[r²SCAN+rVV10] CdGa2GeN4 (I-42m, no. 121): net magnetic moment = 0.00 μB/atom